Simulation summary

## BaMgO2 (Pnma), (001) surface, 12.0 Å film
HISS+SOC results
electron affinity: 1.36 eV

## ScTaAl4 (F-43m)
MS1 results
density of states N(E) averaged over approximately EF ± 0.4 eV: 0.282 states/eV per atom

## VPd6Cu5(010) slab (Cmmm), 11.7 Å thick
r2SCAN+SOC results
density of states N(E) averaged over approximately EF ± 0.2 eV: 0.503 states/eV per atom

## Bi3Te2S (P-3m1), Ni_Bi center (next to 3 S), 1 in every 18 substituted
HSE06 results
remark: doubtful: the moment doesn't fit the electron count, so bands are partly filled on this k-mesh
calculated maximum bandgap in the neighbourhood of the Fermi energy: 0.279 eV
calculated HOMO-LUMO gap: 0.000 eV
net μ_spin per cell: 1.5 μB
largest local spin magnetic moment μ_spin: 1.567 μB

## KAuCl2(11-20) slab (P6_3/mmc), 12.4 Å thick
HSE06 results
electron affinity: 1.93 eV

## Ag2HgSnS2Se2 (P1)
PET-MAD-S 1.6 (machine-learned potential) results
volume: 26.3 Å³/atom

## Cd2SPo(110) slab (I-42d), 6.7 Å thick
optB88-vdW results
remark: doubtful: it includes the strain energy of another functional's geometry
surface formation energy: 0.45 J/m2

## TaNiGa (F-43m), neutral Ta-on-Ga antisite, 24-atom cell, from the pure elements
HSE06 results
remark: doubtful: it includes the strain energy of another functional's geometry
energy of formation: 3.90 eV

## CsTiTe2 (C2/c), neutral V_Ti center, 32 atoms per supercell
PBEsol+DMFT results
largest lasting magnetic moment of any d shell in the paramagnetic regime: 0.837 μB
instantaneous d-shell moment (maximum over sites): 1.699 μB

## Tl2O2ClBr (Pmm2)
LAK results
remark: doubtful: it includes the strain energy of another functional's geometry
formation energy per atom: -0.79 eV per atom

## RbNaHg2Br6 (R-3)
r2SCAN+D3(BJ) results
volume: 36.0 Å³/atom

## YIrBi (P31m), neutral Y_i center, 27-atom supercell, referenced to the pure elements
PET-MAD-S 1.6 (machine-learned potential) results
energy of formation: 2.63 eV

## TiMn2O6 (P-31m)
PBEsol+SOC results
remark: not the ground state
largest local spin magnetic moment μ_spin: 2.640 μB
maximum absolute m_orb over all atomic sites: 0.020 μB

## 4Hb-TaSe2 (P63/mmc), V substituting for Ta (site 2 of 2), 25% V
r2SCAN+D3(BJ)+SOC results
remark: doubtful
density of states N(E) averaged over approximately EF ± 0.4 eV: 0.432 states/eV per atom
net μ_spin per cell: 1.812 μB
largest local spin magnetic moment μ_spin: 1.298 μB
maximum absolute m_orb over all atomic sites: 0.012 μB

## TiPdAu2(100) slab (Pmmn), 7.0 Å thick
WC results
density of states N(E) averaged over approximately EF ± 0.2 eV: 0.867 states/eV per atom

## MoReS3Te (Pm), sheet, 2 layers
HSE06+D3(BJ) results
remark: doubtful: the cells may differ in a second way, such as a distortion that only some of them made, so their differences needn't come from the stated change
density of states N(E) averaged over approximately EF ± 0.2 eV: 0.365 states/eV per atom